{"compound": "triclinic SrAuF₆", "space_group": "P1̄, No. 2", "system": "absolute temperature 300 K", "method": "DFT-r2SCAN", "median phonon MFP for thermal transport [nm]": 4.5, "median group velocity vg of the heat carriers [km/s]": 2.0, "τ_median of heat-conducting phonons [ps]": 2.3}
{"compound": "Ag2MgMnO4", "space_group": "P2/m", "system": "at 300 K", "method": "r2SCAN+U", "median phonon MFP for thermal transport [nm]": 41, "median group velocity vg of the heat carriers [km/s]": 4.0, "τ_median of heat-conducting phonons [ps]": 12}